DFT results

monoclinic HfO2 (space group P21/c), C on O's site next to Ta on Hf's site, charge +3, on the O site with 3 Hf at 2.04 to 2.14 Å, atom: O with 1 C at 1.52 Å, 1 Ta at 2.11 Å and 2 Hf at 2.33 to 2.51 Å, 1.5 Å from the defect; PBEsol ΔSCF on r²SCAN geometries (remark: such values missed their lab check); O 1s binding energy shift with respect to the corresponding site in the pristine bulk: 2.22 eV; O 1s core-level shift with respect to the site-averaged pristine bulk value: 1.98 eV
La2O3(0001) (hexagonal phase, clean surface), O atom (in CHO2; bonded to C, and to 2 La of the surface) of reacted HCOOH (split into CHO2 (on La) and H (on O)), areal coverage of 0.83 per square nanometer; r²SCAN ΔSCF on r²SCAN+rVV10 geometries (remark: its lab check passed, but had no case like this; the substrate's O line converged slowly; other products may be lower; a little less sure, as it converged slowly); O 1s BE shift from the substrate signal: 3.19 eV; O 1s final-state shift vs. the substrate line: 1.56 eV
amorphous In-Ga-O with In:Ga = 1:2, O atom (of a hydroxyl; neighbours Ga at 1.87 Å (which has 4 O), Ga at 1.88 Å (4 O); H at 1.089 Å; 1.09 Å from the defect) at interstitial H (charge -1; as a hydroxyl; nearest metals Ga at 2.4 Å, Ga at 2.4 Å, Ga at 2.5 Å, Ga at 2.7 Å and In at 2.9 Å); LAK ΔSCF on r²SCAN geometries (remark: a learned potential made the glass; metals trap two of the electrons, and in HSE06 such forms are almost never as stable as charge +1; includes a lasting rearrangement of the glass; without the cell's charged background, about 0.2 eV higher per unit of positive charge); O 1s core-level shift (CLS) from the mean O binding energy in the pristine film: 1.62 eV
amorphous In-Ga-Zn oxide (In:Ga:Zn = 4:1:1), O atom (neighbours Ga at 1.80 Å (which has 4 O), In at 2.08 Å (5 O), In at 2.11 Å (6 O)), defect-free, quenched sample 5; r²SCAN ΔSCF (remark: not checked against measurements; a learned potential made the glass); O 1s core-level shift (CLS) from the mean O binding energy in the pristine film: 0.28 eV
amorphous In-Ga-O with In:Ga = 1:1, O atom (neighbours In at 2.22 Å (which has 5 O), In at 2.24 Å (5 O), Ga at 2.24 Å (5 O), In at 2.30 Å (5 O); 2.42 Å from the defect) at an O vacancy (charge +2; the missing O was bonded to 2 In and 1 Ga; nearest metals In at 1.9 Å, In at 2.3 Å, Ga at 2.6 Å, Ga at 3.1 Å and In at 3.2 Å); r²SCAN ΔSCF (remark: not checked against measurements; a learned potential made the glass; without the cell's charged background, about 0.2 eV higher per unit of positive charge); O 1s core-level shift (CLS) from the mean O binding energy in the pristine film: -0.01 eV
amorphous In-Ga-Zn oxide (In:Ga:Zn = 2:3:1), O atom (neighbours Zn at 1.93 Å (which has 4 O), In at 2.10 Å (5 O), In at 2.16 Å (5 O); 2.26 Å from the defect) at an O vacancy holding one H (charge +1; as H on metal; the missing O was bonded to 2 In and 1 Ga; nearest metals Ga at 1.9 Å, In at 1.9 Å, In at 2.5 Å, Ga at 2.9 Å and Zn at 3.0 Å); HSE06 ΔSCF on r²SCAN geometries (remark: not checked against measurements; a learned potential made the glass; without the cell's charged background, about 0.2 eV higher per unit of positive charge); O 1s core-level shift (CLS) from the mean O binding energy in the pristine film: 0.24 eV
amorphous Ga-Zn oxide (Ga:Zn = 1:5), O atom (neighbours Ga at 1.88 Å (which has 4 O), Zn at 1.97 Å (4 O), Zn at 2.01 Å (3 O), Zn at 2.03 Å (4 O); 3.19 Å from the defect) at an O vacancy (charge +2; the missing O was bonded to 2 Ga and 1 Zn; nearest metals Zn at 2.3 Å, Ga at 2.9 Å, Ga at 2.9 Å, Zn at 3.0 Å and Zn at 3.2 Å); LAK ΔSCF on r²SCAN geometries (remark: not checked against measurements; a learned potential made the glass; includes a lasting rearrangement of the glass; without the cell's charged background, about 0.2 eV higher per unit of positive charge); O 1s core-level shift (CLS) from the mean O binding energy in the pristine film: 0.44 eV
amorphous 3:1:1 indium-gallium-zinc oxide, O atom (neighbours In at 2.02 Å (which has 5 O), In at 2.07 Å (5 O), In at 2.31 Å (5 O); 2.58 Å from the defect) at interstitial H (charge -1; as H on metal; nearest metals Zn at 1.6 Å, In at 2.3 Å, In at 2.6 Å, Zn at 3.7 Å and Ga at 3.7 Å); r²SCAN ΔSCF (remark: not checked against measurements; a learned potential made the glass; usually not the lowest form at this charge; includes a lasting rearrangement of the glass; without the cell's charged background, about 0.2 eV higher per unit of positive charge); O 1s core-level shift (CLS) from the mean O binding energy in the pristine film: -0.55 eV